First-principles data

Compound, Symmetry, System, Theory, Remark, Largest local magnetic moment (spin contribution) [μB]
KCrOsO6, P312, "(11-20) surface, 7.6 Å film", HSEsol, not the ground state, 1.805
TiTaO4, P2/c, "(010) surface, 11.3 Å film", r²SCAN, -, 0.724